First-principles data

## hydrogen interstitial (H_i) in low-density amorphous InGaZnO4, density 5.53 g/cc, 168-atom sample no. 3, Fermi level at the conduction band minimum, against ½H2
HSE06 results
remark: a learned potential made the glass; the activation energy is too high, to judge by measurements
sum of the lowest formation energy and the long-range migration barrier, charge +1: 0.30 eV